Computed values

PBE0-D3(BJ)/SMD//B3LYP-D4 gives the H3PO4-assisted aqueous reaction Si(OH)3-OSi(NH2)3 + H2O (Si–O cleavage, Si oxynitride cluster model) (3 further explicit waters, etchant at 1 mol/L, associative path) (remark: this method missed its lab check; in ωB97M-V/SMD it lies below a neighboring minimum, so is no barrier from that side) a Gibbs energy ΔG at 25 °C of transition state 2 (2 hydrogen transfers) referenced to infinitely separated reactants of 56.0 kJ/mol and a TS3 free energy vs. free reactants (Si-O bond rupture, 25 °C) of 57.2 kJ/mol. LAK on r²SCAN geometries gives an O atom (bonded to 3 Ga at 1.82 to 2.01 Å) in amorphous Ga-Zn oxide (Ga:Zn = 5:1) (defect-free, quenched sample 7) (remark: such values missed their lab check; a learned potential made the glass) an oxygen-17 quadrupolar coupling C_Q of 4.82 MHz. PBE0-D3(BJ)/SMD//B3LYP-D4 with 12 explicit outer waters predicts that [WO4]²⁻(aq) + C3H6O3(aq) ⇌ [WO3(C3H4O3)]²⁻(aq) + H2O (ligand, in any protonation state: L-lactate) (remark: not checked against measurements, and ωB97M-V/SMD's mean absolute error on binding constants is 2.5 log units) has a log_10 K (25 °C) of 3.7. optB88-vdW on rev-vdW-DF2 geometries gives an ordered monolayer of the aminosilane C10H17NSi (O-H* + R-SiMe2(NMe2) → O-SiMe2R* + HNMe2, R = phenyl) on hydroxylated α-Al2O3(1-102) with 4.1 μ1-OH and 4.1 bridging OH per nm² (remark: not checked against measurements; a small difference, which magnifies errors) a differential reaction energy per molecule from 2.05 to 2.74 molecules/nm² (negative = favorable) of -0.6 eV. r²SCAN+rVV10 gives a gain peak (mostly the O-H stretch of OH bonded to Hf and Si) in the infrared difference spectrum (after less before, reacting groups only, field normal to the surface, 20 cm-1 line width) of the step O-H* + Hf(OEt)4 → O-Hf(OEt)3* + EtOH on (101) surface of α-cristobalite SiO2 with 4.9 Q³ silanols/nm² (1.6 nm² cell) (remark: not checked against measurements; the product may have lower forms) a gain in integrated IR intensity per cell, taken as that of one line of matching height of 22 km/mol. r²SCAN ΔSCF on r²SCAN+rVV10 geometries gives a C atom (bonded to H and 2 C; 3.5 Å above the adsorbate-free surface's top heavy atom) of adsorbed Pt(MeCp)Me3 (with a ligand detached from its metal) on bare AlN(10-10) (coverage 1.08 per nm²) (remark: not checked against measurements; partly dissociated, with a bond stretched by over 18%) a core-level C 1s binding-energy shift (relative to C bonded to H, 2 C and Pt in gaseous Pt(MeCp)Me3, 1.43, 1.43 and 2.33 Å from its heavy neighbours) of -0.93 eV, an initial-state part of the C 1s shift (relative to C bonded to H, 2 C and Pt in gaseous Pt(MeCp)Me3, 1.43, 1.43 and 2.33 Å from its heavy neighbours) of 0.07 eV and a final-state (screening) part of the C 1s shift (relative to C bonded to H, 2 C and Pt in gaseous Pt(MeCp)Me3, 1.43, 1.43 and 2.33 Å from its heavy neighbours) of -1.00 eV. r²SCAN with HSE06 band edges predicts that tin on the sulfur site in zinc-blende ZnS (remark: an unsure finite-size correction; the host's gap may be too narrow) has a (+4/+2) thermodynamic transition level above the valence band edge of 0.51 eV and a (+4/+2) thermodynamic transition level below the conduction band edge of 2.87 eV. r²SCAN+rVV10 gives a freestanding (110)-oriented rutile GeO2 (P42/mnm) film 8 cation layers thick (bare) (remark: not checked against measurements) a d_1,2 (cation layers numbered from the surface, mean of both surfaces) of 3.138 Å, a d_2,3 (cation layers numbered from the surface, mean of both surfaces) of 3.123 Å, a d_3,4 (cation layers numbered from the surface, mean of both surfaces) of 3.110 Å and a d_4,5 (cation layers numbered from the surface, mean of both surfaces) of 3.116 Å.